Within HSE06 with spin-orbit coupling, Hf<sub>4</sub>TaNb<sub>3</sub>O<sub>18</sub> (P1) is found to have an E<sub>g</sub>,dir − E<sub>g</sub> (HSE06+SOC) of 0.23 eV and an E<sub>g</sub>(HSE06) − E<sub>g</sub>(HSE06+SOC) of 0.00 eV.
Within HSE06 with spin-orbit coupling, Tl<sub>2</sub>HgSiTe<sub>4</sub> (I-42m) is found to have an E<sub>g</sub>,dir − E<sub>g</sub> (HSE06+SOC) of 0.01 eV and an E<sub>g</sub>(HSE06) − E<sub>g</sub>(HSE06+SOC) of 0.11 eV.